r2SCAN+rVV10 gives Cs$_2$ReCl$_6$ [Fm-3m, No. 225] a net magnetic moment of 0.00 μB/atom.

r2SCAN+U predicts that CaFe$_2$Sb$_2$(PO$_4$)$_6$ [R-3, No. 148] has a net magnetic moment of 0.00 μB/atom.

r2SCAN+U predicts that Li8Pb2Mn2O11 [P1] has a net magnetic moment of 0.00 μB/atom.

r²SCAN predicts that Y$_2$Fe$_2$Rh$_3$B$_4$ [Fmmm, No. 69] has a net magnetic moment of 0.00 μB/atom.

r²SCAN predicts that Ag$_3$InCl$_2$F$_6$ [C2/m, No. 12] has a net magnetic moment of 0.00 μB/atom.

r²SCAN predicts that Li6TlIrO6 [R-3m] has a net magnetic moment of 0.00 μB/atom.

r²SCAN gives KNa$_2$SnF$_8$ [P2/m, No. 10] a net magnetic moment of 0.00 μB/atom.

r2SCAN+rVV10 gives Rb2CuICl3 [Aea2] a net magnetic moment of 0.00 μB/atom.

r2SCAN+rVV10 predicts that Cs$_2$OsBr$_6$ [Fm-3m, No. 225] has a net magnetic moment of 0.22 μB/atom.

r2SCAN+rVV10 gives Cs$_3$Ca$_2$CuCl$_9$ [C2/m, No. 12] a net magnetic moment of 0.07 μB/atom.

r²SCAN gives beta-TiFeH [Pmma, No. 51] a net magnetic moment of 0.33 μB/atom.

r2SCAN+U gives K$_2$MnPO$_3$F$_4$ [P2$_1$/c, No. 14] a net magnetic moment of 0.00 μB/atom.

r²SCAN gives Li2CrUSe4 [P2/m] a net magnetic moment of 0.75 μB/atom.

r2SCAN+rVV10 gives Fe$_2$NbS$_3$ [P2$_1$/m, No. 11] a net magnetic moment of 0.83 μB/atom.

r²SCAN predicts that ZnSc4N3 [P63/mmc] has a net magnetic moment of 0.04 μB/atom.

r²SCAN predicts that RbPdPu$_2$S$_4$ [Cmcm, No. 63] has a net magnetic moment of 1.13 μB/atom.